formula & system & method & remark & result \\
\hline
bond scission in adsorbed SiHCl yielding SiCl* + H* on the Ni/Si termination of NiSi(010) (Miller indices for b < a < c) & - & harmonic transition-state theory on optB88-vdW//rev-vdW-DF2 & the same calculation in rev-vdW-DF2 missed its lab check on barriers; the saddle has no imaginary mode on a rigid slab & log10 of the forward rate constant in s⁻¹ (200 °C) 10.0; log10 of the forward rate constant in s⁻¹ (300 °C) 10.5; log10 of the forward rate constant in s⁻¹ (400 °C) 10.9; log10 of the backward rate constant in s⁻¹ (300 °C, per site at unit coverages) 7.7 \\
methylated a-SiO$_2$ slab modeling SiOCH, bearing 2.8 Si-CH$_3$ groups and 1.4 OH groups per nm² & AlCl3 adsorbed, simulation cell cross-section 1.45 nm² & r²SCAN+rVV10 & one patch of a glass that a learned potential made; the slab may have a lower form & shortest distance from the molecule's Al to the surface's O 1.89 Å; net Bader charge of the adsorbed molecule 0.01 e \\
the aqueous cleavage of the Si-Si bond of SiH2(SiH3)-SiH3 (a cluster model of silicon) by water & 3 further explicit waters, in pure water, an alternative to the lowest path found, direct path with no adduct & DLPNO-CCSD(T)/CBS//B3LYP-D4 plus ωB97M-V/SMD solvation & this method missed its lab check & Gibbs energy barrier at 25 °C (largest rise from the reactants or any minimum reached first) 156.6 kJ/mol \\
bare W(110) surface & ordered monolayer of the thiol C10H5F17S (R-SH → RS* + ½ H2, R = 1H,1H,2H,2H-perfluorodecyl), coverage 2.83 molecules nm⁻², 1 per surface cell & optB88-vdW on rev-vdW-DF2 geometries & not checked against measurements; noisy by about 0.05 eV & work function of the uncoated surface 5.08 eV \\
amorphous Al$_2$O$_3$ with 7.2 F/nm² & reaction Al(CO)* + 3 F* → Al vacancy + AlF3(CO)(g) at a top Al atom (originally bonded to 2 O and 2 F), 1.11 nm^2 surface supercell & ωB97M-V//r²SCAN+rVV10 & not checked against measurements; a state may be metastable; one patch of a glass that a learned potential made; the surface is metastable, as it has a lower form & desorption energy of the etch product 2.83 eV \\
second intermediate in the aqueous cleavage of the Si-O bond of SiF3-OSi(OH)3 (a cluster model of SiO2) by water (helped by NH3) & 3 further explicit waters, etchant at 1 mol/L, associative path; at this point: adduct & ωB97M-V/SMD//B3LYP-D4 & - & Si-O Wiberg bond order (bond to the leaving group) 0.68; intrinsic atomic orbital charge on the central Si 2.00 e; intrinsic atomic orbital charge on the leaving O -1.03 e \\
addition reaction MoOF$_4$ + NH$_3$ → Mo(NH$_2$)(OH)F$_4$ in the gas phase & - & CCSD(T)//ωB97X-D3(BJ) & not checked against measurements & reaction enthalpy at 298 K 69.3 kJ/mol \\
amorphous HfO$_2$ with 6.7 OH/nm² & reaction Ru(tmm)(CO)3 → Ru(tmm)(CO)2* + CO (Ru(tmm)(CO)3 = tricarbonyl(trimethylenemethane)ruthenium) at a full inhibitor layer of trimethoxy(propyl)silane (bound by Si(nPr)(OMe)3 + H* → SiC5H13O2* + CH4O; 2.5 per nm²), less one molecule per cell,, 1.19 nm² supercell, gas pressure 10 Pa & transition-state theory on rev-vdW-DF2//r²SCAN+rVV10 & not checked against measurements; one patch of a glass that a learned potential made; with estimated vibrations & log10 of the net rate per site in s⁻¹, ignoring competing reactions (150 °C) -19.9; log10 of the net rate per site in s⁻¹, ignoring competing reactions (250 °C) -16.2; log10 of the net rate per site in s⁻¹, ignoring competing reactions (350 °C) -13.7 \\